{"formula": "ZrSiO4", "sg": "I41/amd", "case": "at 5 GPa", "xc": "GGA-PBEsol", "relative volume change [%]": -2.146}